- romarchite (tin monoxide), nanosheet, N = 4 layers: PBE+D3(BJ) average nearest-neighbor distance 2.245 angstrom, vertical distance between the top and bottom atoms 16.71 angstrom, mean interlayer distance 4.788 angstrom
- lanthanum yttrium oxide (LaYO3) (P-3m1), (11-20) surface, slab thickness = 5.6 Å: r²SCAN (remark: doubtful: the cell's symmetry or starting geometry may have kept it from a lower structure) average nearest-neighbor distance 2.238 angstrom, film thickness (nucleus to nucleus) 4.168 angstrom, minimum nearest-neighbour distance 2.106 angstrom